According to HSE, Al-site Nb in NiAs-type aluminum monophosphide (1 out of 24) has a DOS within ~0.4 eV of EF of 0.173 states/eV per atom.
According to OFR2, Cd substituting for In (7-fold site) in Pt3In4 (R-3m) (1 in 16) has a DOS within ~0.4 eV of EF of 0.408 states/eV per atom.
According to r2SCANh, ordered Hg0.5Zn0.5S (Pm) has a theoretical maximum gap around the Fermi energy of 1.350 eV and a theoretical ε(lowest unoccupied) − ε(highest occupied) of 1.350 eV.
According to PET-OMat-S (machine-learned potential), PbCdSn2Te4 (Pmmm) has a B0 of 42 GPa.
At the HSE level, Zr3C(11-20) (R-3m) (4.9 Å thick) shows a work function Φ of 3.15 eV.
At the GGA-PBEsol level, rhombohedral neodymium oxide fluoride(11-20) (5.9 Å thick) shows a magnetic moment of 1.00 μ_B/atom.
At the HSE level, the (100) surface of CoSi (Pnma) (5.3 Å film) shows a magnetic moment of 0.64 μ_B/atom.
At the r2SCAN+SOC level, neutral H in an interstitial position in La5Ga2Sn (I4/mcm) (32-atom simulation cell, with respect to the elemental phases) (remark: doubtful: it includes the strain energy of another functional's geometry) shows an energy of formation of -0.84 eV.
According to HSE, a neutral vacancy on the Sc sublattice in Sc3Pt2Sn3 (P31m) (simulation box of 24 atoms) has a DOS within ~0.4 eV of EF of 0.359 states/eV per atom.
According to GGA-PBEsol, ZnCdSn2O6 (R3) has a polycrystalline P-wave velocity of 6.181 km s⁻¹, an isotropic aggregate VS of 3.211 km s⁻¹ and a Debye temperature from elastic constants of 468.0 K.
At the GGA-PBEsol level, Se-site Cl (next to 1 Cd, 2 Hg and 1 Zn) in Cd2HgZn3Se6 (Cm) (1 out of 18) shows a substitutional energy of 0.31 eV.
At the TM level, NbIr3(0001) (P6_3/mmc) (8.9 Å thick) shows a DOS within ~0.2 eV of EF of 0.756 states/eV per atom.
According to r²SCAN, a neutral N-on-C antisite defect in HfZr3CN3 (Pm-3m) (simulation box of 32 atoms) has an average outward displacement of the defect's nearest neighbors of 0.022 Å and a max. displacement of host atoms of 0.022 Å.
According to HSE, LiAgSO4(100) (I-4) (5.1 Å thick) has an average distance from each atom to its closest neighbor of 1.640 Å, a slab thickness between the outermost nuclei of 4.656 Å and a minimum nearest-neighbour distance of 1.452 Å.
At the GGA-PBEsol level, Pu2RuOsB8 (Amm2) (remark: not the ground state) shows a formation energy from the elements of -0.60 eV/atom.
At the GGA-PBEsol level, Er substituting for In in InGa5P3As3 (P3m1) (1 in 4) (remark: doubtful) shows a total spin magnetic moment of the cell of 2.834 μB and a largest on-site spin moment of 2.633 μB.
According to GGA-PBEsol, Ge substituting for N (3-fold site) in Si2CN4 (Pc) (1 in 16) has a theoretical maximum gap around the Fermi energy of 2.288 eV and a theoretical ε(lowest unoccupied) − ε(highest occupied) of 0.693 eV.
According to SCAN+rVV10, a neutral B-on-C antisite defect (site 2 of 2) in LaYBC2 (I4mm) (25-atom simulation cell, with respect to the elemental phases) (remark: doubtful: it includes the strain energy of another functional's geometry) has an energy of formation of 0.47 eV.
According to DFT-LDA, a neutral vacancy on the Y sublattice (site 1 of 2) in Y2H2BrI3 (P3m1) (simulation box of 32 atoms) has a largest on-site spin moment of 0.082 μB.
According to HSE12, a neutral S vacancy in KNa2PO3S (Cm) (32-atom cell) has a theoretical maximum gap around the Fermi energy of 3.818 eV and a theoretical ε(lowest unoccupied) − ε(highest occupied) of 3.818 eV.
According to GGA-PBEsol, neutral H in an interstitial position in CrCo2Zn2 (I4/mmm) (simulation box of 25 atoms) has a DOS within ~0.4 eV of EF of 0.701 states/eV per atom.
According to GGA-PBEsol, Ca2LaNi(110) (P4mm) (7.5 Å thick) has a DOS within ~0.2 eV of EF of 0.968 states/eV per atom.
At the HSE06@PBE level, a neutral vacancy on the Sn sublattice in SnClI (Pnma) (simulation box of 24 atoms) shows a theoretical ε(lowest unoccupied) − ε(highest occupied) of 1.682 eV.
According to SOGGA11, Hg substituting for Cu in Rb2Cu2TiS4 (P42/mcm) (1 in 8) (remark: doubtful: it includes the strain energy of another functional's geometry) has a substitutional energy of 1.41 eV.